DFT results

## amorphous InGaZnO4 cooled from the melt at 3 K/ps, O atom (bonded to 1 Ga and 2 Zn; 2.78 Å from the defect) at interstitial H (charge -1; as H on metal; nearest metals Zn at 1.7 Å, In at 2.0 Å, Ga at 2.4 Å, Zn at 3.0 Å and Ga at 3.1 Å)
LAK on r²SCAN geometries results
remark: such values missed their lab check; a learned potential made the glass; usually not the lowest form at this charge
electric quadrupole coupling constant C_Q of the O-17 nucleus: 3.47 MHz